{"formula": "BiTeI", "sg": "P3m1, No. 156", "xc": "rev-vdW-DF2", "net magnetic moment μ [μB per atom]": 0.0}
{"formula": "LiSr3Fe2N3", "sg": "Cccm", "xc": "r2SCAN", "V/N [Å^3/atom]": 18}
{"formula": "Mg5As2Te2", "sg": "P-3m1", "xc": "HSE06", "theoretical smallest direct gap [eV]": 2.19}
{"formula": "NaSiBO₄", "sg": "P3̄, No. 147", "xc": "r²SCAN+U", "net magnetic moment μ [μB per atom]": 0.0}